{"formula": "diamond-cubic Ge", "sg": "Fd-3m", "case": "Bi on Ge's site, in the growth that favours it most, with chemical potentials relative to the elements of 0 eV for Bi and 0 eV for Ge", "xc": "r²SCAN with HSE06 band edges", "remark": "an unsure finite-size correction; not checked against measurements", "E_form at the VBM (q = +1) [eV]": 0.89, "E_form at the VBM (q = -1) [eV]": 2.82, "formation energy with the Fermi level at midgap [eV]": 1.27}
{"formula": "α-quartz germanium oxide", "sg": "P3₁21, No. 152", "case": "boron incorporated on the germanium sublattice (B_Ge), at the chemical-potential limit giving the lowest formation energy, Δμ(B) = -4.7 eV, Δμ(Ge) = -3.08 eV (elemental references)", "xc": "r²SCAN with HSE06 band edges", "remark": "not checked against measurements", "E_form at the VBM (q = +1) [eV]": 1.91, "E_form at the VBM (q = -1) [eV]": 4.60, "formation energy with the Fermi level at midgap [eV]": 1.86}
{"formula": "wurtzite zinc(II) oxide", "sg": "P6₃mc, No. 186", "case": "vanadium incorporated on the zinc sublattice, at the chemical-potential limit giving the lowest formation energy, Δμ(V) = -1.91 eV, Δμ(Zn) = 0 eV (elemental references)", "xc": "r²SCAN with HSE06 band edges", "remark": "an unsure finite-size correction; not checked against measurements", "E_form at the VBM (q = +3) [eV]": -4.54}
{"formula": "4H-carborundum", "case": "iodine incorporated on the carbon sublattice (I_C), 2b site, 4-fold coordinated by Si, average neighbour distance 1.88 Å, at the chemical potentials giving the lowest formation energy, μ_I = -1.06 eV and μ_C = -0.59 eV referenced to the elements", "xc": "r²SCAN with HSE06 band edges", "remark": "not converged with the cell's size; an unsure finite-size correction; not checked against measurements", "E_form at the VBM (q = +3) [eV]": 5.00}
{"formula": "wurtzite CdS", "sg": "P63mc", "case": "O on S's site, in the growth that favours it most, with chemical potentials relative to the elements of -1.98 eV for O and -0.92 eV for S", "xc": "r²SCAN+rVV10 with HSE06 band edges", "remark": "the defect may not keep this charge in a larger cell; not checked against measurements", "E_form at the VBM (q = -1) [eV]": 3.57}
{"formula": "rutile stannic oxide", "case": "antimony incorporated on the tin sublattice (Sb_Sn), at the chemical-potential limit giving the lowest formation energy, Δμ(Sb) = -0.57 eV, Δμ(Sn) = -1.69 eV (elemental references)", "xc": "r²SCAN with HSE06 band edges + a hydrogenic model with r²SCAN's band mass", "remark": "not checked against measurements", "E_form at the VBM (q = 0) [eV]": 0.04}
{"formula": "tetragonal barium titanium oxide", "case": "ruthenium incorporated on the titanium sublattice (Ru_Ti), at the chemical-potential limit giving the lowest formation energy, Δμ(Ru) = -1.98 eV, Δμ(Ti) = -8.73 eV (elemental references)", "xc": "r²SCAN with HSE06 band edges", "remark": "the perfect host is probably unstable at 0 K; not checked against measurements", "E_form at the VBM (q = -2) [eV]": 4.72, "formation energy with the Fermi level at midgap [eV]": -0.32}
{"formula": "diamond cubic elemental silicon", "case": "substitutional gold dopant (Au_Si), at the chemical-potential limit giving the lowest formation energy, Δμ(Au) = -0.02 eV, Δμ(Si) = 0 eV (elemental references)", "xc": "r²SCAN with HSE06 band edges", "remark": "not checked against measurements", "E_form at the VBM (q = +1) [eV]": 1.29, "E_form at the VBM (q = 0) [eV]": 1.71, "E_form at the VBM (q = -1) [eV]": 2.53, "E_form at the VBM (q = -2) [eV]": 4.02, "formation energy with the Fermi level at midgap [eV]": 1.71}
{"formula": "β-moly disilicide", "sg": "P6₂22, No. 180", "case": "iron interstitial defect (Feᵢ), under the most favourable growth conditions for the dopant, Δμ_Fe = -0.13 eV relative to the elemental phase", "xc": "r²SCAN with HSE06 band edges", "remark": "an unsure finite-size correction; a lower state may be missing; not checked against measurements", "E_form at the VBM (q = -1) [eV]": 3.98, "E_form at the VBM (q = -2) [eV]": 4.09, "formation energy with the Fermi level at midgap [eV]": 3.55}
{"formula": "Al7BN8", "sg": "Cm", "case": "Ta on Al's site, an ordered alloy, on the 4b site with 4 N neighbours at a mean 1.90 Å, in the growth that favours it most, with chemical potentials relative to the elements of -0.86 eV for Ta and -1.42 eV for Al", "xc": "r²SCAN with HSE06 band edges", "remark": "the host itself is unstable; the chemical potentials are unsure; not checked against measurements", "E_form at the VBM (q = +2) [eV]": -3.82, "E_form at the VBM (q = +1) [eV]": -0.55, "E_form at the VBM (q = 0) [eV]": 3.07, "E_form at the VBM (q = -1) [eV]": 7.33, "E_form at the VBM (q = -2) [eV]": 12.42, "E_form at the VBM (q = -3) [eV]": 17.37}
{"formula": "zincblende indium(III) phosphide", "case": "nitrogen interstitial defect (Nᵢ), under the most favourable growth conditions for the dopant, Δμ_N = -1.03 eV relative to the elemental phase", "xc": "r²SCAN+rVV10 with HSE06 band edges", "remark": "a lower state may be missing; not checked against measurements", "E_form at the VBM (q = +1) [eV]": 2.99, "E_form at the VBM (q = 0) [eV]": 3.49, "formation energy with the Fermi level at midgap [eV]": 3.49}
{"formula": "anosovite-type tritantalum pentanitride", "case": "carbon incorporated on the tantalum sublattice (C_Ta), Wyckoff position 8f, coordinated by 6 N at 2.09 Å on average, μ_C − μ_C(element) = 0 eV and μ_Ta − μ_Ta(element) = -1.68 eV", "xc": "r²SCAN with HSE06 band edges", "remark": "not checked against measurements", "E_form at the VBM (q = +3) [eV]": 2.59, "E_form at the VBM (q = +2) [eV]": 4.33, "E_form at the VBM (q = +1) [eV]": 5.07, "E_form at the VBM (q = -1) [eV]": 6.04, "formation energy with the Fermi level at midgap [eV]": 4.90}
{"formula": "Si2ON2", "sg": "Cmc21", "case": "Pb on Si's site, in the growth that favours it most, with chemical potentials relative to the elements of 0 eV for Pb and -1.69 eV for Si", "xc": "r²SCAN with HSE06 band edges", "remark": "not converged with the cell's size; an unsure finite-size correction; not checked against measurements", "E_form at the VBM (q = -3) [eV]": 19.74, "E_form at the VBM (q = -4) [eV]": 26.05}
{"formula": "rhombohedral bismuth(III) telluride", "sg": "R3̄m, No. 166", "case": "hydrogen interstitial defect (Hᵢ), under the most favourable growth conditions for the dopant, Δμ_H = -0.71 eV relative to the elemental phase", "xc": "r²SCAN+rVV10 with HSE06 band edges", "remark": "a lower state may be missing; not checked against measurements", "E_form at the VBM (q = +1) [eV]": 1.16, "E_form at the VBM (q = -1) [eV]": 2.47, "formation energy with the Fermi level at midgap [eV]": 1.58}
{"formula": "ZnInGaO₄ (IGZO)", "sg": "R3m, No. 160", "case": "hydrogen interstitial defect (Hᵢ), under the most favourable growth conditions for the dopant, Δμ_H = -0.71 eV relative to the elemental phase", "xc": "r²SCAN with HSE06 band edges + a hydrogenic model with r²SCAN's band mass", "remark": "a lower state may be missing; not checked against measurements", "E_form at the VBM (q = 0) [eV]": 1.38}
{"formula": "rhombohedral molybdenum(IV) sulfide", "case": "ruthenium incorporated on the molybdenum sublattice (Ru_Mo), at the chemical-potential limit giving the lowest formation energy, Δμ(Ru) = -2.21 eV, Δμ(Mo) = -2.97 eV (elemental references)", "xc": "r²SCAN+rVV10 with HSE06 band edges", "remark": "a lower state may be missing; not checked against measurements", "E_form at the VBM (q = -1) [eV]": 3.48, "E_form at the VBM (q = -2) [eV]": 5.17}